Task: estimate the DFT-r2SCAN result for an Y-for-Zr substitution (YZr) in BaZrO3 in #140 (substituted fraction x = 1/8).
Answer: substitution energy E_sub 3.25 eV